{"compound": "a-InGaZnO₄ (cooling rate 3 K/ps)", "system": "O atom (bonded to 2 In and 1 Ga; to 2 In, 1 Ga and 1 Zn without the defect; 3.67 Å from the defect) at interstitial H (charge +1; as a hydroxyl; nearest metals Zn at 2.3 Å, Ga at 2.4 Å, In at 2.5 Å, In at 2.8 Å and Zn at 3.0 Å)", "method": "r2SCAN meta-GGA", "remark": "such values missed their lab check; a learned potential made the glass; includes a lasting rearrangement of the glass", "quadrupole coupling C_Q of ¹⁷O [MHz]": 5.22, "field-gradient asymmetry η": 0.19}